Within HISS, orthorhombic silver indium diselenide(100) (t_film = 3.7 Å) is found to have an electron affinity of 3.4 eV.

CsCl2(110) (I4/mmm) (t_film = 10.0 Å) was studied in HSE06 hybrid DFT, where its electron affinity equals 2.7 eV.

Within DFT-LDA, the (010) surface of YHOS (P21/m) (7.7 Å film) is found to have an electron affinity of 2.5 eV.

Experiment gives ZrO2 (phase not stated) an electron affinity of 2.5 eV. monoclinic zirconium oxide(001) (t_film = 5.2 Å) was studied in GGA-PBEsol, where its electron affinity equals 3.2 eV.

Within HSE06 hybrid DFT, Nb3VN4(11-20) (P3m1) (t_film = 6.2 Å) is found to have an electron affinity of 3.7 eV.

In2Ga2BAs5(100) (I-4m2) (t_film = 7.9 Å) was studied in TASK, where its electron affinity equals 4.0 eV.

Within GGA-PBEsol, ordered Mg0.5Zn0.5O(010) (Pmc21) (t_film = 16.8 Å) is found to have an electron affinity of 3.6 eV.

A neutral Br-on-Cl antisite in a sheet of Bi2O2ClBr (in-plane strain ε_xx = ε_yy = -2%, 24 atoms per cell) was studied in WC, where its electron affinity equals 4.5 eV.

Within sX-LDA, a free-standing 2D crystal of PtS2 (platinum(IV) sulfide) (Pbca) (number of layers: 4) is found to have an electron affinity of 4.1 eV.

BeCu2I4(101) (I-42m) (t_film = 15.8 Å) was studied in HISS+SOC, where its electron affinity equals 2.2 eV.

Within TASK, a free-standing 2D crystal of WMo2S5Te (remark: doubtful) is found to have an electron affinity of 3.4 eV.

A free-standing 2D crystal of gray arsenic (R-3m) (1-layer slab) was studied in r²SCAN+D3(BJ), where its electron affinity equals 3.7 eV.

Within HSE06 hybrid DFT, InTiF5(010) (Imm2) (t_film = 4.5 Å) is found to have an electron affinity of 4.5 eV.

Pb3Sn2SeTe4(100) (Imm2) (t_film = 8.9 Å) was studied in DFT-LDA, where its electron affinity equals 4.2 eV.

Within r²SCAN+rVV10, a free-standing 2D crystal of BaBi2O4 (R-3m) (number of layers: 2) is found to have an electron affinity of 2.0 eV.

A free-standing 2D crystal of InNbO3 (R-3) (number of layers: 2) was studied in DFT-LDA, where its electron affinity equals 3.4 eV.

Within r2SCAN meta-GGA, a neutral Se vacancy (site 1 of 4) in a sheet of In7GaSe8 (32-atom cell) (remark: doubtful) is found to have an electron affinity of 4.6 eV.

ordered Sn0.5Ge0.25Si0.25(001) (P21/m) (7.0 Å thick hydrogen-passivated film) was studied in r²SCAN+rVV10, where its electron affinity equals 3.8 eV.

Within rVV10, a free-standing 2D crystal of Mo3S3SeTe2 (Cm) (number of layers: 2) (remark: doubtful) is found to have an electron affinity of 3.7 eV.

A neutral missing Se atom in a sheet of ordered GaTe0.5Se0.5 (supercell size: 32 atoms) was studied in GGA-PBEsol, where its electron affinity equals 4.6 eV.

The (110) surface of LiZrRhSn (F-43m) (4.5 Å film) was studied in r2SCAN meta-GGA, where its electron affinity equals 2.8 eV.

SrAuAs(11-20) (P-6m2) (t_film = 8.8 Å) was studied in r2SCAN meta-GGA, where its electron affinity equals 3.3 eV.

ScBi3O6(010) (P21/c) (t_film = 9.2 Å) was studied in GGA-PBEsol, where its electron affinity equals 3.2 eV.

The (100) surface of Ca2MgS3 (Immm) (11.6 Å film) was studied in HSE06 hybrid DFT, where its electron affinity equals 2.4 eV.

Within GGA-PBEsol, a free-standing 2D crystal of AsS2 is found to have an electron affinity of 3.8 eV.

The (0001) surface of InSnBr3 (R-3) (14.2 Å film) was studied in HSE06 hybrid DFT, where its electron affinity equals 2.4 eV.

Within HSE12, SrInAlTe4(100) (P4/nbm) (t_film = 4.1 Å) is found to have an electron affinity of 3.3 eV.

Within HSE06 hybrid DFT, SrYAuSe3(010) (P21/m) (t_film = 10.2 Å) is found to have an electron affinity of 3.7 eV.

Within GGA-PBEsol, a neutral missing S atom (site 1 of 2) in a sheet of ZrS2Br2 (supercell size: 30 atoms) (remark: doubtful) is found to have an electron affinity of 4.7 eV.

A sheet of YBr3 (R-3) (4 layers) was studied in MS-B86bl, where its electron affinity equals 3.1 eV.

Within HLE16, BaSrMgAs2(100) (Cmc21) (t_film = 4.5 Å) is found to have an electron affinity of 1.5 eV.

Within HSE12, the (001) surface of KAsF6 (potassium hexafluoroarsenate) (C2/m) (t_film = 16.8 Å) is found to have an electron affinity of 2.8 eV.